Q: What does PBEsol on HSE06 geometries give for a nitrogen–vacancy defect pair (N_O–V_Mg) in rock-salt magnesium monoxide (charge -1, spin 1, about C2v symmetry, nucleus: Mg with 5 O at 2.03 to 2.15 Å and 1 N at 2.19 Å, 2.19 Å from the atom with the most spin, mean of 4 alike) (remark: the isotropic part lacks core polarization)?
A: The isotropic hyperfine constant a(²⁵Mg) is 1.62 MHz and the ²⁵Mg axial hyperfine parameter b (A∥ = a + 2b) is -0.46 MHz.

Q: What does PBEsol on HSE06 geometries give for a magnesium–silicon defect pair (Mg_C–Si_C) in diamond (carbon) (charge -1, spin 1/2, about Cs symmetry, nucleus: Mg with 9 C at 1.80 to 2.22 Å and 1 Si at 2.22 Å, part of the defect, 1.8 Å from the atom with the most spin) (remark: the isotropic part lacks core polarization)?
A: The isotropic hyperfine constant a(²⁵Mg) is 2.25 MHz and the ²⁵Mg axial hyperfine parameter b (A∥ = a + 2b) is -1.94 MHz.